DFT results

## amorphous mixed oxide of indium, gallium and zinc in the atomic proportions 3:2:1, O atom (neighbours Ga at 1.81 Å (which has 4 O), In at 2.15 Å (6 O), In at 2.17 Å (4 O); 2.85 Å from the defect) at an O vacancy holding one H (charge -1; as H on metal; the missing O was bonded to 2 In, 1 Ga and 1 Zn; nearest metals Ga at 2.1 Å, In at 2.1 Å, Zn at 2.5 Å, In at 2.5 Å and In at 3.6 Å)
DFT-r2SCAN results
remark: not checked against measurements; a learned potential made the glass; metals trap two of the electrons, and in HSE06 such forms are almost never as stable as charge +1; includes a lasting rearrangement of the glass; without the cell's charged background, about 0.2 eV higher per unit of positive charge; with the core hole its sign may differ
initial-state O 1s core-level binding energy shift relative to the O average in the defect-free film: -0.61 eV
initial-state ΔBE(O 1s) vs. the same atom without the defect: -0.75 eV

## bare Cu(100), ordered monolayer of the phosphonic acid C11H23O3P (R-PO(OH)2 → RPO3H* + ½ H2, R = undec-10-enyl), 5.26 molecules per nm², 2 per cell
BEEF-vdW on rev-vdW-DF2 geometries results
remark: this kind of calculation missed its lab check; such changes were mostly too negative; a proton has passed between the heads, so the equation gives their average form
work function difference (coated minus uncoated): -0.39 eV

## otherwise clean GaN(10-10) slab with a single In atom in the nearest like top site that has no bond to the site, reaction NH3(g) + CH3* → NH2* + CH4(g) (exchange with a surface group; the molecule's H atom bonds to the surface group's C atom, and the rest of the molecule stays on the surface) at a surface Ga atom, H on an adjacent N, 1.32 nm² surface cell
HSE06-D3(BJ)//r2SCAN+rVV10 results
remark: not checked against measurements; a higher saddle may lie on the way; the barrier may be largely the molecule's release from another site; the saddle may be that of another motion
activation barrier from the adsorbed state: 1.54 eV
transition state energy with respect to the isolated reactants: -0.11 eV
barrier for the back reaction out of an intermediate: 1.41 eV

## alpha-alumina, Ga_{Al}–N_{O} center, charge +2, spin 1/2, about C1 symmetry, nucleus: Al with 5 O at 1.84 to 1.96 Å and 1 N at 2.10 Å, 2.1 Å from the atom with the most spin
DD-PBE0 on HSE06 geometries results
e²qQ/h of ²⁷Al: 4.86 MHz
Voronoi spin population of the atom: 0.004 electrons

## metathesis reaction BBr3 + SiCl(CH3)3 → BBr2Cl + SiBr(CH3)3 in the gas phase
ωB97M-V//ωB97X-D3(BJ) results
Eckart-barrier tunneling enhancement factor at the highest saddle point at 100 °C: 1
Eckart-barrier tunneling enhancement factor at the highest saddle point at 200 °C: 1
Eckart-barrier tunneling enhancement factor at the highest saddle point at 300 °C: 1
Eckart-barrier tunneling enhancement factor at the highest saddle point at 400 °C: 1

## reaction Sc(Me-amd)Cp2* → Sc(cyclo[CCHCHCHCH])(Me-amd)(Cp)* + H* on Al/Sc-terminated Al3Sc(111) precovered with 15.3 Al per nm², 2.03 nm² cell, Me-amd: N,N'-dimethylacetamidinate
r2SCAN+rVV10//rev-vdW-DF2 results
remark: the same calculation in rev-vdW-DF2 missed its lab check on clean surfaces' barriers; the surface itself rearranges; the layer rearranges into a higher form than its reference, and a lower one may exist; the barrier may be too low, as DFT didn't follow the whole path; only an estimate, as no saddle converged
barrier height from the adsorbed reactant to the transition state: 0.71 eV
Ea,app (from the gas-phase reactant): -0.11 eV

## wurtzite gallium nitride in No. 186, Li_{Ga}–Be_{i} center, charge +1, spin 1/2, about Cs symmetry, nucleus: N with 4 Ga at 1.94 to 1.95 Å, 2.97 Å from the atom with the most spin, mean of 2 alike
DD-PBE0 on HSE06 geometries results
¹⁴N isotropic hyperfine coupling constant: 2.89 MHz
axial part b of the ¹⁴N hyperfine interaction (A∥ = a_iso + 2b): 3.01 MHz
¹⁴N nuclear quadrupole coupling constant: 0.29 MHz
Voronoi spin population of the atom: 0.053 electrons

## H-saturated Ge(110) (one H bonded to each top Ge atom) after 0.7 HF per nm² have been adsorbed, reaction HF(g) → HF(surface, split or whole), lateral cell area of 1.36 nm²
RPBE//r2SCAN+rVV10 results
remark: r2SCAN+rVV10 missed its lab check on metals; a rebuilt layer, which a real surface needn't reach
integral reaction energy at this coverage, averaged from zero coverage: 0.36 eV

## a-In-Zn-O (cation ratio In:Zn = 1:5), O atom (bonded to 2 In and 1 Zn; 3.88 Å from the defect) at interstitial H (charge -1; as H on metal; nearest metals Zn at 1.7 Å, Zn at 1.7 Å, Zn at 2.9 Å, Zn at 3.1 Å and Zn at 3.2 Å)
DFT-r2SCAN results
remark: such values missed their lab check; a learned potential made the glass; usually not the lowest form at this charge
¹⁷O quadrupole coupling C_Q (eQV_zz/h): 4.34 MHz
asymmetry ηQ of the quadrupole coupling tensor: 0.79

## CH3C(O)CHCCH2* dissociation into CH3C(O)CHCCH* + H* on ScSi(010) (Sc/Si termination, c < a < b setting)
optB88-vdW//rev-vdW-DF2 results
remark: not checked against measurements
reaction energy at infinite separation of the adsorbed species: -0.01 eV

## the reaction NiCp(NO)* → Ni(cyclo[CCHCHCHCH])(NO)* + H* on Ni-terminated δ-Ni2Si(100) (axes b < a < c) precovered with 5.7 CH3 per nm², 1.05 nm² cell
rev-vdW-DF2 results
remark: this method missed its lab check on clean surfaces' barriers; the layer rearranges into a higher form than its reference, and a lower one may exist; it binds differently on the clean surface
ΔΔE_TS (covered − clean, each vs. gas phase): 1.83 eV

## hydrolytic cleavage of the silicon–oxygen bond of the SiO2 model compound Si(OH)F2-OSiH3 by H2O in an aqueous medium, +6 explicit H2O, pure H2O, associative
ωB97M-V/SMD//B3LYP-D4 results
remark: this method missed its lab check
free energy of the pre-reaction complex with respect to the isolated reactants at 25 °C: 17.2 kJ mol⁻¹
activation free energy from the separated reactants to the first transition state (Si–O bond formation) at 25 °C: 26.7 kJ mol⁻¹
ΔG of the first intermediate (adduct) vs. separated reactants at 25 °C: 19.2 kJ mol⁻¹
TS2 free energy referenced to the free reactants (H-transfer step, T = 25 °C): 20.6 kJ mol⁻¹
second-intermediate free energy referenced to the free reactants (adduct, 25 °C): 15.7 kJ mol⁻¹
Gibbs free energy change from the isolated reactants to the third transition state (coupled Si-O cleavage and H transfer) at 25 °C: 33.0 kJ mol⁻¹

## diamond cubic Si in Fd-3m, As on Si's site next to As on Si's site, net spin 1 μB at charge +1 and 0 μB at charge 0
DFT-HSE06 results
remark: it has rearranged away from the named sites; the pair isn't bound at some charges; one vibration describes it poorly; such values missed their lab check
Huang-Rhys parameter for charge state +1, from the relaxed geometry of charge state 0: 53
effective phonon energy at charge +1, +1/0 configuration coordinate: 15 meV
Huang-Rhys parameter for charge state 0, from the relaxed geometry of charge state +1: 11
effective phonon energy at charge 0, +1/0 configuration coordinate: 12 meV

## unmodified (-111) face of monoclinic-phase HfO2, etch step *HfF + HF(g) → *HfF-F + H (on 1 O), where F is shared with Hf (HF splitting its H-F bond; once the site has reacted with 1 HF), lateral cell area of 1.31 nm²
r2SCAN+rVV10 results
remark: not checked against measurements
adsorption energy of the reactant in the initial state, negative when bound: -1.29 eV
product energy with respect to the separated reactants: -1.54 eV

## alpha-quartz silica, V_{O}–V_{Si} center, most stable geometry for each charge state
DFT-HSE06 results
remark: the supercell may bias an open shell's anisotropy; depends on the cell's size; not checked against measurements
thermodynamic transition level ε(0/-1) relative to the valence band maximum at a hydrostatic volumetric strain of -1.5%: 3.739 eV
(0/-1) charge transition level above the VBM at -1% strain under uniaxial stress along [100], most favorable defect orientation: 3.716 eV

## Si3N4 on the polar faces of GaN, N atom (bonded to 3 Ga at 1.84 to 1.85 Å; 0.0 Å from the defect's centre; 0.9 Å into the GaN from the interface at the N face (000-1) of GaN) at an N dangling bond (backed by three Ga) (charge -1; 0.9 Å into the GaN from the interface at the N face (000-1) of GaN) in a stack
DFT-HSE06 results
remark: one small model of the interface
N IAO charge (ground state): -0.93 e

## zirconium disilicide in No. 63, freestanding 0.48 nm thick membrane with (110) surface orientation, made, 8 atomic planes, both surfaces truncated at the Si plane 0.37 Å above the next Si plane
PBEsol on rescaled r2SCAN geometries results
remark: not checked against measurements; partly reconstructed from the ideal cut
energy per atom relative to the bulk crystal at 0 K (excess atoms referenced to diamond-structure Si): 0.704 eV/atom
nominal-area surface energy γ (0 K, excess atoms at the chemical potential of bulk Si in the diamond structure): 1.64 J/m²

## amorphous GeS2, reaction S-S + CH3OH → S-OCH3 + H-S of one molecule with one S-S bond, at one 2.06 Å bond picked as typical, with the attacked S bonded to 1 S and 1 Ge, and the leaving S to 2 S at an angle of 107° to the bond, at the transition state
r2SCAN+rVV10 results
remark: a learned potential made the glass
Bader charge on the attacked S atom: -0.14 e
QTAIM charge of the leaving S atom: 0.16 e
q_Bader(O of the molecule): -1.07 e
AIM charge on the hydrogen atom being transferred: 0.24 e

## diffusion of the pair of substitutional P and a vacancy on Ni sites along the Σ5 (210)[001] symmetric tilt grain boundary in CsCl-type NiAl
RPBE results
remark: not checked against measurements; the defect's lowest form includes an antisite, and might come apart
defect segregation energy with respect to bulk NiAl (negative = bound): -1.44 eV

## a-In-Ga-O (cation ratio In:Ga = 2:1), O atom (bonded to 4 In; 3.78 Å from the defect) at interstitial H (charge -1; as a hydroxyl; nearest metals In at 2.5 Å, Ga at 2.7 Å, In at 2.8 Å, In at 2.8 Å and Ga at 2.9 Å)
DFT-r2SCAN results
remark: not checked against measurements; a learned potential made the glass; it may ionize in a larger cell; metals trap two of the electrons, and in HSE06 such forms are almost never as stable as charge +1; includes a lasting rearrangement of the glass; without the cell's charged background, about 0.2 eV higher per unit of positive charge; with the core hole its sign may differ
initial-state O 1s core-level binding energy shift relative to the O average in the defect-free film: -0.06 eV
initial-state ΔBE(O 1s) vs. the same atom without the defect: 0.00 eV

## bare Au(111), ordered monolayer of the alcohol C12H26O (R-OH → RO* + ½ H2, R = dodecyl), 5.49 molecules per nm², 2 per cell
optB88-vdW on rev-vdW-DF2 geometries results
remark: not checked against measurements; without the herringbone reconstruction
per-molecule reaction energy ΔEr (from the uncoated surface and gaseous reactant, ΔEr < 0 favorable): -0.54 eV

## a-In-Zn-O (cation ratio In:Zn = 1:2), O atom (bonded to 1 In and 3 Zn; 3.40 Å from the defect) at an O vacancy (charge +2; the missing O was bonded to 1 In and 3 Zn; nearest metals Zn at 2.5 Å, In at 2.8 Å, Zn at 2.9 Å, Zn at 3.0 Å and Zn at 3.1 Å)
LAK on r2SCAN geometries results
remark: such values missed their lab check; a learned potential made the glass
¹⁷O quadrupole coupling C_Q (eQV_zz/h): 1.76 MHz

## tetragonal SrTiO3 in I4/mcm, Co on Ti's site, charge 0, spin 1/2, about C1 symmetry, nucleus: O with 1 Ti at 1.93 Å, 1 Co at 1.94 Å and 4 Sr at 2.66 to 2.78 Å, 1.94 Å from the atom with the most spin
PBEsol on HSE06 geometries results
remark: some of the distortion may be the host's own
a_iso(¹⁷O): -2.00 MHz
uniaxial hyperfine constant b of the oxygen-17 nucleus (A∥ = a + 2b): -4.97 MHz
quadrupolar coupling constant χ of oxygen-17: -4.50 MHz
Voronoi spin population of the atom: 0.023 electrons

## c-indium oxide, Zn_{In}–H_{i} center, 6-fold O-coordinated In site, mean distance 2.19 Å, total magnetic moment 1 μB for q = +1 and 0 μB for q = 0, metastable configuration for q = +1
DFT-HSE06 results
remark: such barriers missed their lab check, and real ones can be far lower
Eb,n (classical, CC diagram, q = +1 before capture): 0.95 eV

## Si3H8 on the Si-terminated IrSi(011) surface (axes b < a < c) with a precoverage of 7.6 Si per nm², simulation cell of 1.57 nm² in the surface plane
optB88-vdW//rev-vdW-DF2 results
remark: the same calculation in rev-vdW-DF2 missed its lab check on clean surfaces
adsorbate binding energy (negative = attractive): -0.68 eV

## ruthenium in No. 194, pair of substitutional Ti and S atoms on the Ru sublattice, 96-site supercell, pair separation 2.67 Å, lattice-site separation 2.65 Å, 2 common host neighbors
DFT-r2SCAN results
minimum S-Ru distance: 2.39 Å
displacement of S from the ideal lattice site: 0.50 Å

## a-Ga-Zn-O (cation ratio Ga:Zn = 1:5), O atom (bonded to 4 Zn; 3.49 Å from the defect) at interstitial H (charge +1; as a hydroxyl; nearest metals Ga at 2.5 Å, Zn at 2.6 Å, Zn at 2.9 Å, Zn at 2.9 Å and Zn at 3.0 Å)
HSE06 on r2SCAN geometries results
remark: such values missed their lab check; a learned potential made the glass
¹⁷O quadrupole coupling C_Q (eQV_zz/h): 2.14 MHz

## antipolar orthorhombic (Pbca) HfO2 with Gd on 6.25% of the cation sites and compensating vacancies on 1.56% of the O sites, clamped to the polar phase's (001) plane at +1% biaxial strain, in its own lowest orientation, one quasi-random Hf30Gd2O63 cell
r2SCAN+rVV10 results
cell volume normalised by the number of cation sites: 33.68 Å^3
mean of the two in-plane normal stresses (positive in tension): 3.1 GPa

## In dangling bond (backed by two P and one O) with Si in place of the In near the interface of Al2O3 on In-terminated InP(001), bottom cation-terminated (001) InP/Al2O3 interface #2, site 0.3 Å into InP
DFT-HSE06 results
remark: one site in one model; one charge is only metastable; the defect moves or rebonds away from this site; a nearby site is lower; a lower state of another sort isn't counted; this method missed its lab check
(+1/0) charge transition level above the VBM of InP: 3.00 eV

## C on O's site near the interface of amorphous Al2O3 on amorphous InGaZnO4, 2.8 Å into the amorphous InGaZnO4 from interface 1
HISS results
remark: one site in one model; shallow levels aren't counted; includes a wider rearrangement of the stack
charge state stable throughout the band gap of amorphous InGaZnO4: 6 e

## (0001) surface of β-Si3N4 with 6.0 NH2 nm⁻² and 6.0 NH nm⁻², etch step (*N)2TiF2 + HF(g) + H2O(g) → (*N)TiF3 + *NH + H2O(g) (HF breaking the Ti-N back bond, with H2O as the proton's relay; once the site has reacted with 1 HF; Ti in place of the reacting Si atom; the site also has a dative bond to *NH2), lateral cell area of 1.50 nm²
r2SCAN+rVV10 results
remark: a proton is already shared or passed in the adsorbed state
zero-point correction to the co-adsorption energy of both molecules before reaction: 0.14 eV

## the aqueous cleavage of the Si-C bond of SiF3-C≡CH (a cluster model of a low-k film, as made or after a plasma) by water, 3 further explicit waters, in pure water, associative path
r2SCAN-D4/SMD//B3LYP-D4 results
remark: this method missed its lab check; in ωB97M-V/SMD it lies below a neighboring minimum, so is no barrier from that side
TS2 free energy referenced to the free reactants (H-transfer step, T = 25 °C): -4.9 kJ mol⁻¹